Computed values

According to DFT (r2SCAN), the P_Co substitution at the CSL Σ5 (310)[001] symmetric tilt boundary in CaF2-structured CoSi2 (solute replacing Co at 0.2 Å from the GB plane, coverage of 1 atom per 0.89 nm²) (remark: not checked against measurements) has a bulk-to-segregation-site energy difference for the solute, substitutional in bulk CoSi2 as reference (negative = exothermic segregation) of -0.59 eV.